Computed values

Task: estimate the r2SCAN+rVV10 result for Cs3SbCl7 (P4/mbm).
Answer: volume 33.8 Å³ per atom

Task: estimate the r2SCAN+rVV10 result for Na4SrSb2 (R-3m).
Answer: distance to the next valence band 0.05 eV

Q: What does r2SCAN give for Ba3Rh(CN)3 (P6_3/m, No. 176)?
A: The electrons per atom (filled shells, Ba 5p) is 5.9, the band centre from the valence band top (filled shells, Ba 5p) is -14.04 eV, the electrons per atom (filled shells, Rh 4d) is 8.1, the band centre from the valence band top (filled shells, Rh 4d) is -3.31 eV, the electrons per atom (filled shells, C 2p) is 2.7 and the band centre from the valence band top (filled shells, C 2p) is -5.85 eV.

Task: estimate the r2SCAN result for Cu2ZrSn2S5 (C2/m, No. 12).
Answer: energy above hull 52 meV/atom, cohesive energy 4.25 eV/atom, density 4.97 g/cm³ and formation energy with spin-orbit coupling -0.769 eV/atom

Task: estimate the r2SCAN result for GdCu2ScO2Se2 (P4mm, No. 99).
Answer: nearest neighbours (Sc–O) 2.10 Å, nearest neighbours (Gd–O) 2.27 Å and nearest neighbours (Cu–Se) 2.47 Å

Task: estimate the r2SCAN result for Zr3Rh5 (Cmmm).
Answer: absorption of a small sphere in water (400 to 700 nm) 10 μm²/μm³ and absorption of a small sphere in water (700 to 1350 nm) 4.3 μm²/μm³

Task: estimate the r2SCAN result for Zr2CoAu (Amm2, No. 38).
Answer: energy of formation -0.39 eV per atom

Task: estimate the r2SCAN+rVV10 shifted to the HSE06 gap result for Ba2AlS4 (P-1, No. 2).
Answer: onset of direct absorption at 1 per μm 3.80 eV, theoretical onset above band gap 0.91 eV, onset of direct absorption at 10 per μm 4.68 eV, direct absorption at 589 nm 0.00 per μm and efficiency of an ideal solar cell 0.5 μm thick by direct absorption 2.2 %

Q: What does r2SCAN give for W4Mo4Cr (Fmmm, No. 69)?
A: The colour CIELAB (L*) is 81, the colour CIELAB (a*) is -1, the colour CIELAB (b*) is 0.00 and the colour CIELAB (C*) is 1.

Task: estimate the r2SCAN+U shifted to the HSE06 gap result for AlCrF6 (P-31c, No. 163).
Answer: refractive index at long wavelengths 1.50, electronic permittivity 2.25, refractive index at 589 nm 1.51, birefringence at long wavelengths 0.004, birefringence at 589 nm 0.004 and Abbe number 78

Task: estimate the r2SCAN result for BaLa2BeS5 (P2_1/c, No. 14).
Answer: mean Bader basin volume (Ba) 25.5 Å³, mean Bader basin volume (La) 20.6 Å³, mean Bader basin volume (Be) 1.9 Å³ and mean Bader basin volume (S) 28.2 Å³

Q: What does r2SCAN give for BaAuSi (P2_13, No. 198)?
A: The reflectance (450 nm) is 41 %, the reflectance (550 nm) is 42 %, the reflectance (633 nm) is 42 % and the reflectance (650 nm) is 42 %.